We ran DFT-LDA on the (0001) face of Pt₂Sn₃ [P6₃/mmc] (film thickness 19.5 Å) and found that its density of states within about 0.2 eV of the Fermi level is 0.403 states/eV per atom. We ran DFT (PBEsol) on the (0001) face of Ga₃NO₃ [P6₃/m] (film thickness 7.8 Å) and found that its electron affinity is 4.65 eV. We ran DFT (PBEsol) on the (112̄0) face of AgIn [P6̄m2] (film thickness 6.3 Å) and found that its work function is 4.01 eV. We ran PET-OMAD-S (machine-learned potential) on a Cl-for-B substitution (ClB) in B₂LaRu₃ [P6/mmm] (1 of 12 replaced) and found that its substitution energy is 1.73 eV.